DFT results

compound; case; method; remark; frozen-atom removal energy (to take neutral F far away with every atom frozen) [eV]
H-terminated Si(100)-(2×1) (initially one H per dimer atom) with 5.1 H atoms per nm² replaced by F; recoil ejection of F from the surface, topmost F, bonded to 1 surface Si atom, initial velocity along the outward normal, 1.18 nm² supercell, T = 0 K; r2SCAN+rVV10 on r2SCAN geometries; the same calculation in r2SCAN missed its lab check on differences between elements' cohesive energies; 5.78